Calculated properties

At the r²SCAN+D3(BJ) level, Ru7 Ti1 [P-6m2] shows an average DOS within approximately ±0.2 eV of the Fermi level of 0.942 states/eV per atom. At the DD-r²SCANH level, Cs4ClBr3 [Pm-3m] shows a computed minimum vertical band gap of 7.606 eV.